Computed values

- Ag diffusion along the Σ5 (310)[001] symmetric tilt grain boundary in fcc Au: PBEsol (remark: the same calculation in r2SCAN missed its lab check; may depend on the cell's width) activation energy for migration of the Ag–vacancy pair on Au sites along [1-30] 0.80 eV, Em of the Ag interstitial/interstitialcy along [001] 0.44 eV, Em of the Ag interstitial/interstitialcy along [1-30] 0.44 eV